Calculated properties

Q: What does HSE06 give for a neutral arsenic antisite on the indium site (AsIn) (next to 4 P) in In₃Ga₅P₅As₃ (Pmm2, #25) (32-site supercell)?
A: The calculated widest gap near the Fermi level is 0.657 eV and the calculated gap between filled and empty levels is 0.657 eV.